Calculated properties

Compound & Symmetry & Functional & Magnetic moment [μB per atom] \\
\hline
NiFe$_2$W & No. 123 & PBEsol+SOC & 0.4 \\